Pd7Cd4Ga6(111) surface (Im-3m) was studied in RPBE (remark: on the Pd6Cd4Ga3 side of (111), next to Ga and Pd), where its RPBE activation energy for N2 dissociation from the gas phase equals 3.28 eV and its N2 dissociation TS energy (RPBE) equals 3.283 eV.

Within RPBE, the (105) surface of Y5Sb4Se (Immm) (remark: on (105), next to Sb and Y) is found to have a RPBE activation energy for N2 dissociation from the gas phase of 2.90 eV and an E_ads(dissociated N2, adjacent fragments, RPBE) of 0.91 eV.

Within RPBE, CaLaNi2(001) surface (Amm2) (remark: on the La side of (001), next to La and Ni) is found to have a RPBE activation energy for N2 dissociation from the gas phase of 0.55 eV, a dissociation barrier of adsorbed N2 (RPBE) of 1.16 eV, a N2 dissociation TS energy (RPBE) of 0.55 eV and an E_ads(dissociated N2, adjacent fragments, RPBE) of -1.22 eV.

MnSn2(110) surface (I4/mcm) was studied in RPBE (remark: on the first side of (110), next to Mn and Sn), where its RPBE activation energy for N2 dissociation from the gas phase equals 2.50 eV, its E_ads(dissociated N2, adjacent fragments, RPBE) equals -0.06 eV and its N2 dissociation TS energy (RPBE) equals 2.501 eV.

Mn3CoP4(101) surface (Pm) was studied in RPBE (remark: on the second side of (101), next to Mn and P), where its RPBE activation energy for N2 dissociation from the gas phase equals 2.32 eV, its E_ads(dissociated N2, adjacent fragments, RPBE) equals 1.81 eV and its N2 dissociation TS energy (RPBE) equals 2.321 eV.

hexagonal K3Bi(10-10) surface (P6_3/mmc) was studied in RPBE (remark: on (10−10), next to Bi and K), where its RPBE activation energy for N2 dissociation from the gas phase equals 5.09 eV, its E_ads(dissociated N2, adjacent fragments, RPBE) equals 3.90 eV and its N2 dissociation TS energy (RPBE) equals 5.088 eV.

Hf3SiN2(10-10) surface (P6_3/mmc) was studied in RPBE (remark: on (10−10), next to Hf, N and Si), where its RPBE activation energy for N2 dissociation from the gas phase equals 1.17 eV.

The (010) surface of YNiGa2 (Cmcm) was studied in RPBE (remark: on (010), next to Ga and Y), where its RPBE activation energy for N2 dissociation from the gas phase equals 1.15 eV, its dissociation barrier of adsorbed N2 (RPBE) equals 1.45 eV and its N2 dissociation TS energy (RPBE) equals 1.15 eV.